DFT results

| Formula | Case | Functional | Remark | Result |
|---|---|---|---|---|
| amorphous InGaZnO4 cooled from the melt at 3 K/ps | O atom (neighbours Ga at 1.83 Å (which has 4 O), Zn at 1.92 Å (4 O), Zn at 1.93 Å (4 O)), defect-free, melt-quenched sample 1 | LAK ΔSCF on r²SCAN geometries | not checked against measurements; a learned potential made the glass | EB(O 1s) − ⟨EB(O 1s, defect-free film)⟩ -0.19 eV |
| clean TiN(100) surface | reaction [CH3O]* + Ru(EtCp)2 → EtCp* + [CH3O]Ru(EtCp)* (Ru(EtCp)2 = bis(ethylcyclopentadienyl)ruthenium) at a full inhibitor layer of trimethoxy(phenyl)silane (bound by SiPh(OMe)3 → SiC8H11O2* + CH3O*; 1.1 per nm²), less one molecule per cell,, supercell area of 1.78 nm² | r²SCAN+rVV10 | not checked against measurements; the separated products may be too high | ΔE, separated reactants → separated products 2.54 eV |